Calculations on Co2PtCu4 (Imm2) (on the lattice of Co2PtNi4) with HSE06 yield a density of states within about 0.2 eV of the Fermi level of 0.306 states/eV per atom, a spin polarisation near the Fermi level of -37.89 % and a largest spin moment on one atom of 2.279 μB.